Simulation summary

Formula	Symmetry	System	Method	Remark	Energy relative to the R-3 ordering with 67% unlike pairs [meV per atom]
rhombohedral Sc2InGaO6	R-3	R-3 order with 33% unlike pairs	B3LYP	doubtful: it includes the strain energy of another functional's geometry	-22.94